| crystal | symmetry | functional | Debye temperature from elastic wave velocities [K] |
|---|---|---|---|
| Nb2Mo2Co3 | P3m1 | PBEsol | 522.9 |
| Ti2TaP | No. 63 | r²SCAN | 454.8 |
| NaSr2Pb2B3N6 | No. 69 | PET-OMAD-S (machine-learned potential) | 400.8 |
| BaBePH | No. 156 | rVV10+SOC | 399.3 |